DFT results

Task: estimate the ωB97M-V/C-PCM//B3LYP-D4 result for the aqueous cleavage of the Si-O bond of SiF-O at a corner of the cage Si4O6, whose other corners bear H (a cluster model of SiO2) by H3PO4 (3 further explicit waters, etchant at 1 mol/L, associative path) (remark: this method missed its lab check).
Answer: activation free energy at 25 °C (largest rise from the reactants or any earlier minimum) 39.8 kJ mol⁻¹ and log10 of the reaction rate per bond in 1/s from the Eyring equation at 25 °C with 1 M etchant 5.8

Q: What does LAK + Landauer transport give for N solute at the bcc Mo Σ3 (110) twist boundary (interstitial, 2.37 solute atoms per nm²) (remark: the same calculation in r2SCAN missed its lab check on pure metals' clean boundaries; may not be converged)?
A: The segregation-induced change in GB specific resistance is 0.192 fΩ m², the resistance–area product (RA) is 0.984 fΩ m², the mean electron reflection probability is 52.2 % and the G/A (Landauer) is 0.5311 ×10¹⁵ S/m².

Task: estimate the r2SCAN-D4//ωB97X-D3(BJ) result for the gas-phase dissociative ionization e⁻ + CuCp(NH3) → CuCp + NH3⁺ + 2 e⁻ (remark: not checked against measurements).
Answer: 0 K thermochemical limit for the reaction 11.60 eV

Task: estimate the DFT-PBEsol result for B interstitial at the (101)[010] symmetric tilt GB in θ-CuAl<sub>2</sub> (one solute atom per 0.92 nm²) (remark: not checked against measurements; a lower structure of the clean boundary exists).
Answer: ΔE<sub>seg</sub> for the preferred segregation site, vs an interstitial site in bulk CuAl<sub>2</sub> (<0 = bound) -0.39 eV

Task: estimate the harmonic transition-state theory on rev-vdW-DF2 result for the elementary step CH<sub>2</sub>C(CH)C(CH<sub>2</sub>)CH<sub>2</sub>* → CH<sub>2</sub>C(CH<sub>2</sub>)C(CH)CH* + H* on the Ru/Si-terminated (110) surface of RuSi in the CsCl structure type (remark: this method missed its lab check on barriers; the surface itself rearranges).
Answer: log₁₀(k_−1/s⁻¹), reverse step, per site with θ = 1 for each reacting adsorbate, T = 300 °C 7.9

Q: What does rev-vdW-DF2 give for the band of the antisymmetric Ru-C stretch of CH bonded to two C and Ru (one mode per cell) at the reacting site after the step O-H* + RuCp2 → O-Ru(C5H5)* + CpH on (101)-oriented alpha-cristobalite SiO<sub>2</sub> with 4.9 Q3 Si-OH surface sites per nm² (1.6 nm² cell) (remark: such values missed their lab check in r2SCAN+rVV10; the product may have lower forms)?
A: The band position (harmonic approximation) is 466 cm⁻¹.

Q: What does r2SCAN-D4/SMD//B3LYP-D4 with 12 explicit outer waters give for the formation of [MoO<sub>3</sub>(C<sub>6</sub>H<sub>4</sub>NO<sub>2</sub>)(OH)]²⁻ from [MoO<sub>4</sub>]²⁻ and C<sub>6</sub>H<sub>5</sub>NO<sub>2</sub> in aqueous solution (ligand, in any protonation state: picolinate) (remark: not checked against measurements, and ωB97M-V/SMD's mean absolute error on binding constants is 1.8 log units)?
A: The log K at 25 °C is -1.3.

Q: What does rev-vdW-DF2//r2SCAN+rVV10 give for the reaction [C6H5N]H* + HfCp(NMe2)3 → [C6H5N]Hf(C5H5)(NMe2)2* + HNMe2 (HfCp(NMe2)3 = (cyclopentadienyl)tris(dimethylamido)hafnium) at a full inhibitor layer of aniline (bound by aniline → C6H6N* + ½ H2; 1.9 per nm²) on bare Ru(0001) surface (1.57 nm² cell) (remark: not checked against measurements)?
A: The apparent activation energy relative to the separated reactants is -0.12 eV, the activation barrier from the adsorbed state is 0.82 eV, the energy change of reaction from isolated reactants to adsorbed products is -0.62 eV and the ΔE<sub>r</sub> for non-interacting reactants going to non-interacting products is -0.58 eV.

Task: estimate the r2SCAN+rVV10 result for ZrO<sub>2</sub>:Si (Pca2₁, Si on 6.25% of cation sites) ((111) film at -2% biaxial strain, one quasi-random Zr30Si2O64 cell, uniform polarization reversal with oxygen crossing the cation planes, through Pbcm) (remark: this method missed its lab check; the polar phase is strongly distorted; real films switch at far lower fields).
Answer: forward intrinsic coercive field (maximum-slope estimate from the switching path) 28.7 MV/cm and intrinsic coercive field from the maximum slope of the switching path, backward 16.1 MV/cm

Q: What does ωB97M-V//ωB97X-D3(BJ) give for the gas-phase dissociation As(iPr)Cl2 → As(iPr)Cl + Cl (remark: not checked against measurements)?
A: The bond dissociation energy at 0 K is 3.34 eV.

Q: What does PBEsol + defect scattering theory give for Al on Si's site in PtSi (Pnma) (remark: not checked against measurements; the crystal distorts easily, so it may depend on the cell)?
A: The orientationally averaged specific residual resistivity (dilute limit) is 2.54 μΩ cm per at.%, the dρ_0,a/dc (c → 0) is 2.31 μΩ cm per at.%, the specific residual resistivity along the b axis (dilute limit) is 2.63 μΩ cm per at.% and the specific residual resistivity along the c axis (dilute limit) is 2.66 μΩ cm per at.%.

Task: estimate the DFT-r2SCAN result for interstitial F in InGaZnO4 (P2/m) (with its cations ordered, in its lowest form at each charge) (remark: the supercell may bias an open shell's anisotropy; not checked against measurements).
Answer: slope of the defect formation energy versus biaxial strain in the (001) plane (tensile positive) for charge state 0 -171 meV/% and dE_f/dε (uniaxial stress ∥ [100], tensile ε > 0, q = 0) -39 meV/%

Q: What does CCSD(T)//PBE0-D3(BJ) give for the gas-phase reaction BBr3(OH2) → BBr3 + H2O?
A: The bond dissociation energy at 298 K (as an enthalpy) is 27.0 kJ mol⁻¹.

Q: What does transition-state theory on r2SCAN+rVV10 give for tetrakis(dimethylamido)hafnium adsorbed on a full inhibitor layer of dichlorodimethylsilane (bound by SiMe2Cl2 + H* → SiC2H6Cl* + HCl; 2.6 per nm²) on amorphous Si3N4 with 4.3 NH2 and 4.3 NH per nm² (1.16 nm² cell, gas at 10 Pa) (remark: not checked against measurements; one patch of a glass that a learned potential made; the slab has a lower form; with estimated vibrations)?
A: The log10(θ) at adsorption-desorption equilibrium for the intact molecule, 250 °C, reactions ignored is -8.7.

Task: estimate the r2SCAN+rVV10//PBE0-D3(BJ) result for the gas-phase reaction Al(iPr-amd)I2 → AlI2 + iPr-amd (iPr-amd: N,N'-diisopropylacetamidinate) (remark: not checked against measurements).
Answer: reaction enthalpy at 298 K 486.4 kJ mol⁻¹

Task: estimate the scalar-relativistic CCSD(T) result for an isolated system of one neutral zinc atom and one neutral tellurium atom (lowest electronic state found, relative to the separate atoms) (remark: not checked against measurements).
Answer: interatomic potential at 1.3 Å 41.21 eV, interatomic potential at 1.4 Å 26.32 eV, interatomic potential at 1.5 Å 16.67 eV, interatomic potential at 1.6 Å 10.31 eV, interatomic potential at 1.8 Å 3.337 eV and interatomic potential at 2 Å 0.415 eV